When AsCaLi (#62) (at 600 K) is calculated with r2SCAN, the median phonon MFP for thermal transport is 11 nm, the v$_{median}$ of heat-carrying phonons is 2.8 km/s and the median relaxation time of heat-carrying phonons is 3.9 ps.